{"compound": "orthorhombic magnesium zirconium arsenide (MgZr₃As₄)", "space_group": "Cmmm", "method": "r2SCAN meta-GGA", "reflectance dip wavelength [nm]": 440, "reflectivity at the dip wavelength [%]": 34}
{"compound": "Ti3WIr2", "space_group": "P4/mmm", "method": "r2SCAN meta-GGA", "real permittivity ε′ at 633 nm": -3.4, "imaginary part of the dielectric function at 633 nm": 28}
{"compound": "tetragonal intermetallic Ti₈Nb", "space_group": "I4/mmm", "method": "r2SCAN meta-GGA", "optical absorption per unit volume of a small spherical particle in water between 400 and 700 nm [μm²/μm³]": 14, "optical absorption per unit volume of a small spherical particle in water between 700 and 1350 nm [μm²/μm³]": 5.1}
{"compound": "orthorhombic ordered CoBr₁.₅Cl₀.₅", "space_group": "Pmm2", "method": "r2SCAN+U+rVV10 shifted to the HSE06 gap", "long-wavelength refractive index": 1.87, "electronic dielectric constant": 3.51, "refractive index n (λ = 589 nm)": 1.92, "optical birefringence (λ → ∞)": 0.032, "birefringence value (Δn) at λ = 589 nm": 0.043, "Abbe number Vd": 25}
{"compound": "triclinic C₇H₁₂N₁₂O₄S", "space_group": "P-1", "method": "r2SCAN meta-GGA", "r²SCAN energy gap without spin-orbit interaction [eV]": 2.73}
{"compound": "BaV2F8", "space_group": "C2/m", "method": "r2SCAN+U", "Ba 5p PDOS per atom integrated over occupied states": 6.0, "barycentre of the filled part of the Ba 5p band referenced to the valence band edge Ev [eV]": -11.34, "V 3d PDOS per atom integrated over occupied states": 2.9, "barycentre of the filled part of the V 3d band referenced to the valence band edge Ev [eV]": -2.32, "F 2p PDOS per atom integrated over occupied states": 5.7, "barycentre of the filled part of the F 2p band referenced to the valence band edge Ev [eV]": -4.54}
{"compound": "rhombohedral intermetallic Ta₂Mn₃Co", "space_group": "R-3m", "method": "r2SCAN meta-GGA", "Im ε_inter at ħω = 3 eV": 18, "Im ε_inter at ħω = 5 eV": 11}
{"compound": "SbClF8", "space_group": "P-1", "method": "r2SCAN+rVV10", "Sb 5s PDOS per atom integrated over occupied states": 0.6, "barycentre of the filled part of the Sb 5s band referenced to the valence band edge Ev [eV]": -7.01, "Sb 5p PDOS per atom integrated over occupied states": 0.8, "barycentre of the filled part of the Sb 5p band referenced to the valence band edge Ev [eV]": -3.84, "Cl 3p PDOS per atom integrated over occupied states": 3.4, "barycentre of the filled part of the Cl 3p band referenced to the valence band edge Ev [eV]": -4.47}